r2SCAN+rVV10 gives CaAg3Ge (P4/nmm) an a-axis plasma frequency of 3.57 eV, an unscreened plasma frequency along b of 3.57 eV, an intraband plasma frequency for c-axis polarisation of 5.22 eV and a largest principal plasma frequency of 5.22 eV.

r2SCAN+rVV10 predicts that Cs2Pd2Sn (R-3m) has an a-axis plasma frequency of 4.27 eV, an unscreened plasma frequency along b of 4.27 eV, an intraband plasma frequency for c-axis polarisation of 1.05 eV and a largest principal plasma frequency of 4.27 eV.